Crystal	System	Method	Remark	Result
OH-terminated SiO2(101) (α-cristobalite, single silanols, 4.9 OH nm⁻²)	etch step (*O)2(*S)SiF + HF(g) + HF(g) → (*O)2SiF2 + *SH + HF(g) (HF breaking the Si-S back bond, with a second HF as the proton's relay; S in place of one of the site's O neighbours), simulation box with 1.63 nm² in-plane area	HSE06-D3(BJ)//r2SCAN+rVV10 with a CCSD(T) cluster correction	r2SCAN+rVV10 missed its lab check on barriers	ΔE‡ relative to the adsorbed reactants 1.73 eV; transition state energy E_TS referenced to the free reactants 0.70 eV; backward activation energy E_a,b (adsorbed products as reference) 1.01 eV
H-terminated Si(110) (one H per surface Si atom)	etch step (*Si)SiH3 + H(g) → *Si• + SiH4(g) (H• breaking the last Si-Si back bond; once the site has reacted with 2 H2), simulation box with 1.25 nm² in-plane area	r2SCAN+rVV10	this method missed its lab check on barriers; no saddle was found; semilocal DFT tends to lower or remove radicals' barriers	activation energy relative to the start of the reaction path 0.00 eV; overall activation energy (maximum energy rise from any state to any later state, desorption included) 0.23 eV